HSE06 predicts that NbVCo2Sn2 (Pm) has a calculated band gap of 1.3 eV.

r2SCAN gives CeGa2 (P6/mmm) an electrons per atom (filled shells, Ga 4p) of 2.2 and a band centre from the Fermi level (filled shells, Ga 4p) of -2.32 eV.

HSE06 gives SnTe5 (C2/m) a calculated band gap of 0.0 eV.

r2SCAN gives Mg2Rh4GaSn (P4/mmm) a volume of 15 Å³ per atom.